DFT results

Task: estimate the EAM (force field) result for Ti4Co7Ni [P2/m] (remark: doubtful: the cell and its end members may not have kept one structure).
Answer: energy relative to the composition-weighted average of TiCo$_{2}$ and TiNi$_{2}$ in their Fd$\bar{3}$m forms 0.092 meV atom⁻¹

Q: What does PBEsol+SOC give for CoNiTi [Imma] (remark: doubtful: it includes the strain energy of another functional's geometry)?
A: The energy relative to the composition-weighted average of TiCo$_{2}$ and TiNi$_{2}$ in their Fd$\bar{3}$m forms is 28.46 meV atom⁻¹.